Calculations on GeAsTe2 (space group Pmmm) with r²SCAN+rVV10 yield a ⟨V_Bader⟩(Ge) of 19.9 Å3, a ⟨V_Bader⟩(As) of 22.6 Å3 and a ⟨V_Bader⟩(Te) of 30.0 Å3.
Calculations on Zn10Mg2Y (space group Fmmm, #69) with r2SCAN yield a mean atomic volume of 16.3 Å^3/atom.
With r²SCAN+U, we obtain for CrSeO3F (space group P-1, #2) a largest magnetic moment from the spin density integrated over an atomic sphere of 2.40 μ_B.
With r2SCAN, we obtain for Pd6Ca2B (space group P4/mmm, #123) a real part of the relative permittivity at 633 nm of -0.86 and a dielectric loss factor ε″ at 633 nm wavelength of 21.
Calculations on SnS2O6F2 (space group P2_1/c, #14) with r²SCAN+SOC yield a spin splitting of the valence band of 0.00 meV, a valence-band spin-splitting strength αv of 0.00 eV Å, a conduction-electron spin splitting of 0.00 meV and a SOC-induced spin-splitting parameter α (conduction band) of 0.00 eV Å.
With r²SCAN+rVV10, we obtain for AlRb3S3 (space group C2/m, #12) a ΔEf of -1.49 eV atom⁻¹.
With r2SCAN, we obtain for Ca3Pt8In (space group R3m) an average interband dielectric loss factor ε″ over the 800–2500 nm band of 41.
With r2SCAN, we obtain for alpha-LiZr2P3O12 a hole effective mass in the ab plane of 1.6 m₀ and a c-axis hole effective mass of 9.2 m₀.
With r²SCAN+U, we obtain for CuGdKO3 (space group C2/m, #12) an E_above_hull of 0.0 meV per atom and a ρ_calc of 5.92 g/cm³.
Calculations on Th2O8As2 (space group Cm, #8) with r2SCAN yield a mean atomic volume of 15.3 Å^3/atom.
Calculations on Zr3Co2B2N3 (space group I4/mmm, #139) with r2SCAN yield a reflectivity (450 nm) of 43 %, a reflectivity (550 nm) of 40 %, a reflectivity (633 nm) of 40 % and a reflectivity (650 nm) of 41 %.
Calculations on Na3SeO4F (space group P-43m, #215) with r2SCAN yield a mean atomic volume of 13.9 Å^3/atom.
Calculations on CsRb2K2P4 (space group C2/m) with r²SCAN+rVV10 shifted to the HSE06 gap yield a n∞ of 2.73, a high-frequency relative permittivity of 7.43, a real refractive index (589 nm) of 2.18, a static electronic birefringence of 0.795, an optical anisotropy Δn (589 nm) of 0.396 and a direct absorption onset at α = 1 μm⁻¹ of 0.93 eV.
Calculations on MgFe2B4 (space group Immm) with r2SCAN yield a ⟨V_Bader⟩(Mg) of 4.3 Å3, a ⟨V_Bader⟩(Fe) of 9.7 Å3 and a ⟨V_Bader⟩(B) of 8.9 Å3.
With r2SCAN, we obtain for ZnRhLa3 (space group Fmmm, #69) a stiffness matrix element C44 of 20.0 GPa, a stiffness matrix element C55 of 10.6 GPa and a stiffness matrix element C66 of 2.3 GPa.
Calculations on Al3Dy (space group R-3m, #166) with r2SCAN yield a ⟨V_Bader⟩(Dy) of 17.5 Å3 and a ⟨V_Bader⟩(Al) of 19.7 Å3.
With r2SCAN, we obtain for cristobalite-type PON (space group I2_12_12_1, #24) a bulk modulus B of 53.2 GPa. In experiments on PON (cristobalite-type, I-42d), the bulk modulus is 83 GPa (298 K, nonhydrostatic compression, Birch-Murnaghan fit spanning a subtle transition at 12-20 GPa, synchrotron X-ray diffraction).
Calculations on Ru5TaY2B2 (space group P4/mbm, #127) with r2SCAN yield a real part of the relative permittivity at 633 nm of 12 and a dielectric loss factor ε″ at 633 nm wavelength of 16.
With r²SCAN+U, we obtain for RbCeTa2O7 (space group P4/mmm) a mean atomic volume of 15.3 Å^3/atom.
With HSE06, we obtain for HgAgCl4 (space group P2_1/c, #14) a max. abs. magnetic moment per Ag atom (within atomic spheres) of 0.41 μ_B and a max. abs. magnetic moment per Cl atom (within atomic spheres) of 0.25 μ_B.
With r²SCAN+rVV10, we obtain for C9H17NO3 (space group P21) an E_above_hull of 79 meV per atom, a cohesive energy per atom of 4.46 eV atom⁻¹ and a ρ_calc of 1.29 g/cm³.
Calculations on LuK3B24 (space group Amm2, #38) with r2SCAN yield a width of the hyperbolic region of 0.18 eV and an average interband dielectric loss factor ε″ over the 800–2500 nm band of 11.
Calculations on C13H14Cl2N2O2RuS (space group P-1, #2) with r²SCAN+rVV10 yield a mean atoms-in-molecules (AIM) charge on N of -0.57 e, a mean atoms-in-molecules (AIM) charge on H of 0.09 e, a mean atoms-in-molecules (AIM) charge on Ru of 1.44 e, a mean atoms-in-molecules (AIM) charge on C of 0.02 e, a mean atoms-in-molecules (AIM) charge on O of -0.83 e and a mean atoms-in-molecules (AIM) charge on S of 1.20 e.
With r²SCAN+rVV10, we obtain for La3PTe2 (space group C2/c, #15) a mean atoms-in-molecules (AIM) charge on La of 1.56 e, a mean atoms-in-molecules (AIM) charge on P of -1.90 e and a mean atoms-in-molecules (AIM) charge on Te of -1.39 e.